First-principles data

With PBE0-D3(BJ), we obtain for the gas-phase reaction Pd(MeCp)2 → Pd(MeCp) + MeCp (remark: not checked against measurements; a ground state's spin is unsure) an enthalpy of bond dissociation at 298 K of 239.0 kJ/mol and a reaction entropy at a temperature of 298 K and a pressure of 1 bar of 201 J/(mol K).
Calculations on the gas-phase reaction Ca(dmae)2 → Ca(dmae) + dmae (dmae: 2-dimethylaminoethoxo) with PBE0-D3(BJ) (remark: not checked against measurements) yield an enthalpy of bond dissociation at 298 K of 427.2 kJ/mol and a reaction entropy at a temperature of 298 K and a pressure of 1 bar of 201 J/(mol K).